compound & space group & case & functional & remark & result \\
\hline
wurtzite GaN & P63mc & Sc on Ga's site next to a vacancy of Ga, net spin 2 μB at charge +1 and 3 μB at charge 0 & DD-r²SCAN & may be a broken-symmetry spin state; the spin is unsure; the pair isn't bound at some charges & mass-weighted lattice relaxation ΔQ between the +1 and 0 charge states 1.66 amu^½ Å; largest shift in atomic position between the relaxed +1 and 0 charge states 0.15 Å \\
As vacancy near the interface of Al$_{2}$O$_{3}$ on cation-terminated In$_{0.5}$Ga$_{0.5}$As(001) & - & 7.9 Å into the In0.5Ga0.5As from interface 2, the lower cation-terminated (001) face of In0.5Ga0.5As against Al2O3, at a site bonded to 2 Ga + 2 In & HSE & one site in one model; one charge is only metastable; this method missed its lab check; includes rebonding & 1D configuration coordinate offset ΔQ, charge states +3/+1 18.5 amu^½ Å \\
monoclinic indium gallium zinc oxide & P2/m & point defect N$_{\mathrm{i}}$, with its cations ordered, net spin 1 μB at charge +2 and 2 μB at charge +1, in a metastable form at charge +2 & HSE & one charge is never the lowest (negative U) & mass-weighted lattice relaxation ΔQ between the +2 and +1 charge states 5.27 amu^½ Å; largest shift in atomic position between the relaxed +2 and +1 charge states 0.41 Å \\
monoclinic hafnium dioxide & P2$_{1}$/c & point defect N$_{\mathrm{i}}$, net spin 1 μB at charge +2 and 0 μB at charge +1 & r²SCAN & - & mass-weighted lattice relaxation ΔQ between the +2 and +1 charge states 3.49 amu^½ Å; largest shift in atomic position between the relaxed +2 and +1 charge states 0.42 Å \\
an O vacancy near the interface of nitrided SiO2 on the polar faces of 4H-SiC & - & 5.5 Å into the amorphous SiO2 from interface 1, the Si face, (0001), of 4H-SiC against nitrided SiO2, at a site bonded to 2 Si & HSE & one site in one model; not converged with the cell's size; this method missed its lab check; includes rebonding & 1D configuration coordinate offset ΔQ, charge states +2/0 18.1 amu^½ Å \\
zinc-blende gallium(III) arsenide & F$\bar{4}$3m & point defect Ir$_{\mathrm{i}}$, net spin 1 μB at charge +2 and 2 μB at charge +1 & r²SCAN & the spin is unsure & mass-weighted lattice relaxation ΔQ between the +2 and +1 charge states 1.82 amu^½ Å; largest shift in atomic position between the relaxed +2 and +1 charge states 0.07 Å \\
sapphire (aluminium oxide) & - & point defect Br$_{\mathrm{O}}$, net spin 1 μB at charge +4 and 2 μB at charge +3, in a metastable form at charge +3 & r²SCAN & it has rearranged away from the named sites; one charge is never the lowest (negative U); the spin is unsure; an unsure charge correction & mass-weighted lattice relaxation ΔQ between the +4 and +3 charge states 3.49 amu^½ Å; largest shift in atomic position between the relaxed +4 and +3 charge states 0.36 Å \\
baddeleyite (zirconium oxide) & - & point defect Ca$_{\mathrm{Zr}}$, net spin 0 μB at charge 0 and 1 μB at charge -1 & DD-r²SCAN & one charge is never the lowest (negative U) & mass-weighted lattice relaxation ΔQ between the 0 and -1 charge states 6.93 amu^½ Å; largest shift in atomic position between the relaxed 0 and -1 charge states 1.38 Å \\
zinc-blende SiGe & F-43m & Pd on Si's site, an ordered alloy, net spin 1 μB at charge -1 and 0 μB at charge -2 & DD-r²SCAN & the spin is unsure & mass-weighted lattice relaxation ΔQ between the -1 and -2 charge states 3.24 amu^½ Å; largest shift in atomic position between the relaxed -1 and -2 charge states 0.20 Å \\
diamond cubic elemental silicon & - & nearest-neighbor Ga$_{\mathrm{Si}}$–Pt$_{\mathrm{Si}}$ pair, net spin 0 μB at charge +1 and 1 μB at charge 0 & DD-r²SCAN & - & mass-weighted lattice relaxation ΔQ between the +1 and 0 charge states 2.42 amu^½ Å; largest shift in atomic position between the relaxed +1 and 0 charge states 0.13 Å \\
quartz (silicon dioxide) & P3$_{2}$21 & point defect Na$_{\mathrm{i}}$, net spin 0 μB at charge +1 and 1 μB at charge 0 & DD-r²SCAN & one charge is never the lowest (negative U) & mass-weighted lattice relaxation ΔQ between the +1 and 0 charge states 7.66 amu^½ Å; largest shift in atomic position between the relaxed +1 and 0 charge states 0.80 Å \\
diamond-cubic Ge & Fd-3m & Se on Ge's site, net spin 0 μB at charge +2 and 1 μB at charge +1 & r²SCAN & - & mass-weighted lattice relaxation ΔQ between the +2 and +1 charge states 0.62 amu^½ Å; largest shift in atomic position between the relaxed +2 and +1 charge states 0.01 Å \\